Ir (001)/OsO2 (110) (rutile type) interface | r²SCAN+rVV10 | ideal work of separation (W_sep) 2.67 J m-2 | metal–substrate work of adhesion W_a (not exceeding 2σ_metal) 2.67 J m-2 | wetting angle 104 ° | interfacial separation 1.60 Å
amorphous Ga0.8Y0.2O1.5 on 4H-SiC | r²SCAN with hybrid band edges (remark: a learned potential made the glass) | E_v(semiconductor) - E_v(insulator) 2.385 eV
1L-BiOI/1L-HfS2 | r²SCAN+rVV10 | interlayer binding energy 12.43 meV/Å^2 | interlayer spacing 3.547 Å | interlayer dipole step -0.086 eV
MgTe2 (100)/t-ZrO2 (001) heterojunction | r²SCAN+rVV10 with HSE06 band edges | E_v(film) - E_v(substrate) 3.71 eV | E_c(film) - E_c(substrate) -0.24 eV